Computed values

## PbZr3O4F6 (Fm-3m), 16 GPa
DFT (PBEsol) results
lowest optical phonon at the zone centre (negative if imaginary): 74.41 cm⁻¹

## ZrC (P63mc)
PET-OMat-S (machine-learned potential) results
lowest optical phonon at the zone centre (negative if imaginary): 102.8 cm⁻¹

## 21R-SiC (R3m)
revPBE+D3(BJ) results
calculated smallest direct gap: 3.041 eV
experiment: SiC (3C, F-43m): smallest direct gap = 5.8 eV (X5v-X1c critical point transition, assigned with band calculation, reflectivity)

## LiScO2 (I4_1/amd)
DFT (PBEsol) results
remark: without LO-TO splitting
highest zone-center phonon: 510 cm⁻¹

## CoNiSi4 (C2/m), +2.25% [010]/[001] shear strain
DFT (PBE) results
density of states within about 0.4 eV of the Fermi level: 0.202 states/eV per atom
energy relative to the unstrained cell: 1.710 meV/atom
shear stress: 1.821 GPa

## w-BN (P6_3mc), uniaxially strained by +1.5% along [0001]
PBE+D3(BJ) results
static dielectric constant: 6.9
experiment: unstrained BN (phase not stated): static permittivity = 7.1

## ordered Sn0.25Ge0.75Te (C2/m)
PET-MAD-S 1.6 (machine-learned potential) results
formation energy: -0.07 eV per atom

## LiBiO3 (R-3c)
DFT (PBE) results
formation energy: -1.21 eV per atom

## Li2GaAlO4 (Pc), +3% isotropic strain within the (001) plane
DFT (PBEsol) results
energy relative to the unstrained cell: 8.702 meV/atom
mean in-plane stress, positive in tension: 4.641 GPa

## CrSi2 (Fm-3m)
hybrid DFT (HSE06) results
magnetic moment: 1.09 μB per atom

## WReS3Te (P3m1)
PBE+D3(BJ) results
density: 8.582 g/cm³
mean distance to the nearest neighbour: 2.454 Å
lattice constant a: 3.294 Å
lattice constant c: 12.23 Å
mean distance from the W site to its 3 nearest neighbours: 2.419 Å

## ordered Zr0.5Ti0.5S2 (P-3m1)
SevenNet-0+D3(BJ) (machine-learned potential) results
lowest optical phonon at the zone centre (negative if imaginary): 35.85 cm⁻¹

## Ca2BiNbO6 (I4/m)
HSE06@PBE results
calculated smallest direct gap: 3.359 eV

## TiPtS4 (C2/m)
r2SCAN+rVV10 results
density: 5.285 g/cm³
mean distance to the nearest neighbour: 2.406 Å
lattice constant a: 12.70 Å
lattice constant b: 3.474 Å
lattice constant c: 5.854 Å
β of the conventional cell: 115.5 °

## VPtSSe3 (P3m1), +4.5% shear strain between [1-100] and [0001]
DFT (PBEsol) results
calculated band gap: 0.00 eV

## Al2SbPO8 (P222), fixed Al2BiPO8 cell
DFT (LDA) results
calculated band gap: 2.38 eV

## PbSi3C2Ge2 (P3m1)
DFT (r2SCAN) results
remark: doubtful: it includes the strain energy of another functional's geometry
formation energy: 0.30 eV per atom

## ordered Si0.5Ge0.5 (Imm2), -1.5% isotropic strain within the (100) plane
DFT (PBEsol) results
calculated band gap: 0.23 eV
experiment: Si0.5Ge0.5 (alloy, amorphous): optical gap = 1.45 eV (film, hydrogenated a-Si,Ge:H, about 50 at.% Ge, glow discharge, Tauc plot)

## ordered AlSb0.25As0.75 (P3m1)
PBE0 results
calculated smallest direct gap: 2.072 eV

## cubic PbHfO3 (Pm-3m)
PBEsol+U results
Poisson's ratio (Hill average): 0.282
longitudinal speed of sound in a polycrystal: 5.418 km/s
transverse speed of sound in a polycrystal: 2.986 km/s
elastic Debye temperature: 413.2 K

## orthorhombic NiGe, +4.5% [100]/[010] shear strain
DFT (PBEsol) results
density of states within about 0.2 eV of the Fermi level: 0.334 states/eV per atom

## InGaZnO4 (R3m), uniaxially strained by -3% along [0001]
DFT (PBEsol) results
remark: doubtful
hole mass (harmonic mean over directions): 1.054 m_e

## WMoSe2Te2 (P-6m2), +2.4% isotropic strain within the (0001) plane
DFT (LDA) results
energy relative to the unstrained cell: 14.37 meV/atom
mean in-plane stress, positive in tension: 4.485 GPa

## SnSeTe (P6_3mc), 1 GPa
PBE+D3(BJ) results
volume: 26.7 Å³ per atom